First-principles data

| crystal | case | theory | remark | result |
|---|---|---|---|---|
| aq. reaction producing Si(OH)3(CH3) + SiH3(NH2) from Si(OH)2(CH3)(NHSiH3) + H2O | pure water as a continuum only, non-dissociated solutes at 1 mol/L | ωB97M-V/SMD//B3LYP-D4 | checked against only a few measurements | ΔrG(25 °C) -37.6 kJ mol⁻¹; electronic reaction energy -25.1 kJ mol⁻¹ |
| aqueous-phase reaction between HBr and W(O)2(OH)(OW(O)2(OH)) producing W(O)2Br(OH) and W(O)2(OH)2 | pure water as a continuum only, non-dissociated solutes at 1 mol/L | ωB97M-V/SMD//B3LYP-D4 | checked against only a few measurements | ΔrG(25 °C) -2.3 kJ mol⁻¹; electronic reaction energy -0.5 kJ mol⁻¹ |
| aqueous-phase reaction between HF and Si(OH)3(NHSi(OH)3) producing Si(OH)3(NH2) and SiF(OH)3 | pure water as a continuum only, non-dissociated solutes at 1 mol/L | DLPNO-CCSD(T)/CBS//B3LYP-D4 plus ωB97M-V/SMD solvation | checked against only a few measurements; the continuum hydrates HF too weakly | ΔrG(25 °C) -75.3 kJ mol⁻¹ |
| aq. reaction producing H2O + GeF(OH)2(OSiH3) from H2O2 + GeF(OH)2(SiH3) | pure water as a continuum only, non-dissociated solutes at 1 mol/L | DLPNO-CCSD(T)/CBS//B3LYP-D4 plus ωB97M-V/SMD solvation | checked against only a few measurements | ΔrG(25 °C) -441.6 kJ mol⁻¹ |
| aqueous conversion of H3PO4 and Si(OH)3(OSiH3) into H2O and Si(OH)2(OSiH3)(OP(O)(OH)2) | pure water as a continuum only, non-dissociated solutes at 1 mol/L | PBE0-D3(BJ)/SMD//B3LYP-D4 | checked against only a few measurements | ΔrG(25 °C) 7.1 kJ mol⁻¹ |
| the aqueous reaction H3PO4 + S(GeH3)(GeH2OH) → P(O)(OH)2(OGeH2OH) + SH(GeH3) | undissociated molecules at 1 mol/L in pure water, no explicit solvent | LC-ωPBE-D3(BJ)/SMD//B3LYP-D4 | checked against only a few measurements | ΔrG(25 °C) 2.7 kJ mol⁻¹ |
| the aqueous reaction H2O2 + GeH(OH)2(SiH3) → H2O + Ge(OH)3(SiH3) | undissociated molecules at 1 mol/L in pure water, no explicit solvent | ωB97M-V/C-PCM//B3LYP-D4 | checked against only a few measurements | ΔrG(25 °C) -377.0 kJ mol⁻¹ |
| the aqueous reaction HF + Si(OH)2(NH2)2 → NH3 + SiF(OH)2(NH2) | undissociated molecules at 1 mol/L in pure water, no explicit solvent | LC-ωPBE-D3(BJ)/SMD//B3LYP-D4 | checked against only a few measurements; the continuum hydrates HF too weakly | ΔrG(25 °C) -82.2 kJ mol⁻¹ |
| the aqueous reaction CH3C(O)OOH + SiH(OH)(NH2)(SiH3) → CH3COOH + Si(OH)2(NH2)(SiH3) | undissociated molecules at 1 mol/L in pure water, no explicit solvent | PBE0-D3(BJ)/SMD//B3LYP-D4 | checked against only a few measurements | ΔrG(25 °C) -438.2 kJ mol⁻¹ |
| aq. reaction producing GeF4 + SiH4 from HF + GeF3(SiH3) | pure water as a continuum only, non-dissociated solutes at 1 mol/L | r2SCAN-D4/SMD//B3LYP-D4 | checked against only a few measurements; the continuum hydrates HF too weakly | ΔrG(25 °C) 4.1 kJ mol⁻¹ |
| the aqueous reaction Cl2 + Ge(OH)2(SiH3)2 → GeCl(OH)2(SiH3) + SiH3Cl | undissociated molecules at 1 mol/L in pure water, no explicit solvent | r2SCAN-D4/SMD//B3LYP-D4 | checked against only a few measurements | ΔrG(25 °C) -351.2 kJ mol⁻¹ |
| aqueous conversion of H3PO4 and GaCl2(NH2)(H2O) into NH3 and P(O)(OH)2(OGaCl2(H2O)) | pure water as a continuum only, non-dissociated solutes at 1 mol/L | PBE0-D3(BJ)/SMD//B3LYP-D4 | checked against only a few measurements | ΔrG(25 °C) 21.1 kJ mol⁻¹ |
| aq. reaction producing H2O + Si(OH)(GeH3)2(OGeH3) from H2O2 + Si(OH)(GeH3)3 | pure water as a continuum only, non-dissociated solutes at 1 mol/L | LC-ωPBE-D3(BJ)/SMD//B3LYP-D4 | checked against only a few measurements | ΔrG(25 °C) -439.2 kJ mol⁻¹ |
| aqueous reaction H2O2 + H16Si10 (SMILES [SiH2]1[SiH]2[SiH2][SiH]3[SiH2][SiH]1[SiH2][SiH]([SiH2]2)[SiH2]3) → H2O + H16OSi10 (SMILES O[Si]12[SiH2][SiH]3[SiH2][SiH]([SiH2][SiH]([SiH2]3)[SiH2]1)[SiH2]2) | pure water as a continuum only, non-dissociated solutes at 1 mol/L | r2SCAN-D4/SMD//B3LYP-D4 | checked against only a few measurements | ΔrG(25 °C) -391.7 kJ mol⁻¹ |
| aq. reaction producing CH3COOH + SiF3(OH) from CH3C(O)OOH + SiHF3 | pure water as a continuum only, non-dissociated solutes at 1 mol/L | DLPNO-CCSD(T)/CBS//B3LYP-D4 plus ωB97M-V/SMD solvation | checked against only a few measurements | ΔrG(25 °C) -456.4 kJ mol⁻¹ |
| the aqueous reaction H2O2 + H16OSi10 (SMILES O[SiH]1[SiH]2[SiH2][SiH]3[SiH2][SiH]([SiH2]2)[SiH2][SiH]1[SiH2]3) → H2O + H16O2Si10 (SMILES O[SiH]1O[SiH]2[SiH2][SiH]3[SiH2][SiH]([SiH2]2)[SiH2][SiH]1[SiH2]3) | undissociated molecules at 1 mol/L in pure water, no explicit solvent | LC-ωPBE-D3(BJ)/SMD//B3LYP-D4 | checked against only a few measurements | ΔrG(25 °C) -487.4 kJ mol⁻¹ |
| aq. reaction producing H2O + Ge(OH)(GeH3)(SiH3)(OGeH3) from H2O2 + Ge(OH)(GeH3)2(SiH3) | pure water as a continuum only, non-dissociated solutes at 1 mol/L | ωB97M-V/SMD//B3LYP-D4 | checked against only a few measurements | ΔrG(25 °C) -362.1 kJ mol⁻¹; electronic reaction energy -376.7 kJ mol⁻¹ |
| aqueous-phase reaction between HCl and Si(OH)3(OSi(OH)3) producing SiCl(OH)3 and Si(OH)4 | pure water as a continuum only, non-dissociated solutes at 1 mol/L | ωB97M-V/C-PCM//B3LYP-D4 | checked against only a few measurements | ΔrG(25 °C) 16.2 kJ mol⁻¹ |
| HBr + Al(OH)2(NHAl(OH)2(H2O))(H2O) = Al(OH)2(NH2)(H2O) + AlBr(OH)2(H2O) (aqueous, left to right) | pure water as a continuum only, non-dissociated solutes at 1 mol/L | ωB97M-V/C-PCM//B3LYP-D4 | checked against only a few measurements | ΔrG(25 °C) -63.2 kJ mol⁻¹ |
| aq. reaction producing SiH2(OH)2 + SiH(OH)3 from H2O + Si(OH)3(SiH2OH) | pure water as a continuum only, non-dissociated solutes at 1 mol/L | DLPNO-CCSD(T)/CBS//B3LYP-D4 plus ωB97M-V/SMD solvation | checked against only a few measurements | ΔrG(25 °C) -131.3 kJ mol⁻¹ |
| aq. reaction producing SiH(OH)3 + SiH4 from H2O + SiH(OH)2(SiH3) | pure water as a continuum only, non-dissociated solutes at 1 mol/L | LC-ωPBE-D3(BJ)/SMD//B3LYP-D4 | checked against only a few measurements | ΔrG(25 °C) -118.0 kJ mol⁻¹ |
| the aqueous reaction H2O + Si(OH)3(OSi(OH)2(NHSiH3)) → SiH3(NH2) + Si(OH)3(OSi(OH)3) | undissociated molecules at 1 mol/L in pure water, no explicit solvent | r2SCAN-D4/SMD//B3LYP-D4 | checked against only a few measurements | ΔrG(25 °C) -35.7 kJ mol⁻¹ |
| aq. reaction producing SiHF(SiH3)2 + GeH4 from HF + SiH(GeH3)(SiH3)2 | pure water as a continuum only, non-dissociated solutes at 1 mol/L | ωB97M-V/C-PCM//B3LYP-D4 | checked against only a few measurements | ΔrG(25 °C) -78.8 kJ mol⁻¹ |
| the aqueous reaction CH3C(O)OOH + SiH3F → CH3COOH + SiH2F(OH) | undissociated molecules at 1 mol/L in pure water, no explicit solvent | DLPNO-CCSD(T)/CBS//B3LYP-D4 plus ωB97M-V/SMD solvation | checked against only a few measurements | ΔrG(25 °C) -455.7 kJ mol⁻¹ |